DFT results

When Ni incorporated on the Sn sublattice (Ni_Sn) in tetragonal BeCdSn2As4 (I-4, tetragonal) (Wyckoff position 2d (0, 0.5, 0.75)) is calculated with r2SCAN+rVV10 with HSE06 band edges, the N_unpaired (q = 0) is 0.00 and the N_unpaired (q = -2) is 2.
We ran r2SCAN with HSE06 band edges on Sn incorporated on the In sublattice (Sn_In) in tetragonal Cu2InBSe4 (I-4, tetragonal) and found that its N_unpaired (q = +1) is 0.00, its N_unpaired (q = 0) is 1 and its N_unpaired (q = -1) is 0.00.
We ran r2SCAN with HSE06 band edges on an O-site vacancy (V_O) in tetragonal TbBi2O4Br (P4/mmm, tetragonal) (remark: further charges may be stable) and found that its N_unpaired (q = +2) is 0.00 and its N_unpaired (q = +1) is 1.
We ran r2SCAN+rVV10 with HSE06 band edges on N on Se's site in Ag2CdSiSe4 (I-42m) (remark: further charges may be stable) and found that its N_unpaired (q = 0) is 1 and its N_unpaired (q = -1) is 0.00.
When a Ca-site vacancy (V_Ca) in monoclinic Ca2BiF (P21/c, monoclinic) (Wyckoff position 4e at (0.04, 0.24, 0.38)) is calculated with r2SCAN+rVV10 with HSE06 band edges (remark: further charges may be stable), the N_unpaired (q = -1) is 1 and the N_unpaired (q = -2) is 0.00.
We ran r2SCAN with HSE06 band edges on a Te-site vacancy (V_Te) in monoclinic RuAsTe (P21/c, monoclinic) (remark: further charges may be stable) and found that its N_unpaired (q = +1) is 1 and its N_unpaired (q = 0) is 0.00.
When Zr incorporated on the La sublattice (Zr_La) in tetragonal LaZnSbO (P4/nmm, tetragonal) is calculated with r2SCAN with HSE06 band edges, the N_unpaired (q = +1) is 0.00 and the N_unpaired (q = 0) is 1.
We ran r2SCAN with HSE06 band edges on an O-site vacancy (V_O) in orthorhombic CaNb2O4 (Pbcm, orthorhombic) (Wyckoff position 4d (0.49, 0.64, 0.25)) and found that its N_unpaired (q = 0) is 0.00, its N_unpaired (q = -1) is 1 and its N_unpaired (q = -2) is 0.00.